Simulation summary

- rock-salt hafnium mononitride (001), 6.8 Å thick film: MACE-MPA-0 (machine-learned potential) surface energy 1.43 J m-2
- InGaMgO4 (11-20) (R3m), 5.0 Å thick film: PET-OMat-S (machine-learned potential) surface energy 1.14 J m-2
- IrMoO5 (Amm2), (110) surface, 6.8 Å film: PET-OMAD-S (machine-learned potential) surface energy 1.10 J m-2
- platinum dialuminide (100) (I4/mcm), 12.2 Å thick film: r²SCAN surface energy 1.49 J m-2
- W2MoGeSi5 (Cm), (010) surface, 9.2 Å film: PET-OMat-S (machine-learned potential) surface energy 1.91 J m-2
- Cu3Ni (111) (Pm-3m), 4.1 Å thick film: AM05 surface energy 2.24 J m-2
- lutetium nickel borocarbide (100) (I4/mmm), 7.0 Å thick film: r²SCAN (remark: doubtful: it includes the strain energy of another functional's geometry) surface energy 2.47 J m-2
- PtCuAl4 (I422), (100) surface, 9.2 Å film: GGA-PBE surface energy 1.29 J m-2
- SrPtGe3 (I4mm), (100) surface, 4.5 Å film: PET-OMat-S (machine-learned potential) surface energy 0.64 J m-2
- ordered In0.8Ga0.2P (11-20) (R3m), 4.1 Å thick film: GGA-PBE (remark: doubtful: it includes the strain energy of another functional's geometry) surface energy 0.47 J m-2
- MgO (F-43m), (110) surface, 6.5 Å film: MACE-MPA-0 (machine-learned potential) surface energy 1.39 J m-2; vs expt.: MgO (Fm-3m): mean surface energy 1.04 J/m² (total surface energy, extrapolated to 0 K, heat of solution)
- FeCo3 (111) (Pm-3m), 6.0 Å thick film: MEAM (force field) surface energy 2.13 J m-2
- BaLi2GeS4 (100) (I-42m), 6.7 Å thick film: r²SCAN surface energy 0.47 J m-2
- anti-NiAs-type niobium mononitride (10-10), 10.1 Å thick film: GGA-PBEsol surface energy 2.27 J m-2
- FeB2 (Pnma), (100) surface, 9.6 Å film: vdW-DF-cx (remark: doubtful: it includes the strain energy of another functional's geometry) surface energy 3.33 J m-2
- TaWN2 (11-20) (P3m1), 7.7 Å thick film: GGA-PBE surface energy 1.16 J m-2
- W4Ag (I4/mmm), (110) surface, 4.6 Å film: GGA-PBEsol surface energy 2.44 J m-2
- Fe2NiNO (110) (I4mm), 5.9 Å thick film: DFT-LDA (remark: doubtful: it includes the strain energy of another functional's geometry) surface energy 1.47 J m-2
- AgCu2AuSn2 (100) (I4mm), 4.1 Å thick film: GGA-PBEsol surface energy 0.93 J m-2
- Os2P2NCl (010) (Pc), 11.2 Å thick film: PET-OMAD-S (machine-learned potential) surface energy 0.44 J m-2
- ZrTa2C3 (10-10) (P-3m1), 8.3 Å thick film: WC (remark: doubtful: it includes the strain energy of another functional's geometry) surface energy 4.04 J m-2
- NbMoN2 (11-20) (P-6m2), 8.8 Å thick film: PBE+D2 (remark: doubtful: it includes the strain energy of another functional's geometry) surface energy 2.35 J m-2
- alpha-cristobalite silicon dioxide (100) (P4_32_12), 7.6 Å thick film: PBE+D3 surface energy 0.88 J m-2; vs expt.: SiO2 (phase not stated): mean surface energy 0.3 J/m²
- orthorhombic molybdenum digermanide (010), 5.2 Å thick film: PET-MAD-S 1.6 (machine-learned potential) surface energy 1.83 J m-2
- CsSrBr3 (Pnma), (100) surface, 8.4 Å film: GGA-PBEsol surface energy 0.21 J m-2
- chalcopyrite copper gallium selenide (110) (I-42d), 6.0 Å thick film: PBE+U surface energy 0.35 J m-2
- HfMo (Cmmm), (010) surface, 14.7 Å film: rev-vdW-DF2 (remark: doubtful: it includes the strain energy of another functional's geometry) surface energy 1.88 J m-2
- TaWMo (I4mm), (110) surface, 6.7 Å film: GGA-PBEsol surface energy 3.36 J m-2
- ordered ZnSe0.5Te0.25S0.25 (100) (I-42m), 14.2 Å thick film: DFT-LDA (remark: doubtful: it includes the strain energy of another functional's geometry) surface energy 0.96 J m-2
- Ag2In3 (10-10) (P-3m1), 12.4 Å thick film: PW91 (remark: doubtful: it includes the strain energy of another functional's geometry) surface energy 0.64 J m-2
- ordered Mg0.75Zn0.25S (110) (P4/mmm), 10.2 Å thick film: RPBE (remark: doubtful: it includes the strain energy of another functional's geometry) surface energy 0.24 J m-2
- Cd2SnO4 (Pbam), (010) surface, 14.9 Å film: GGA-PBEsol surface energy 0.95 J m-2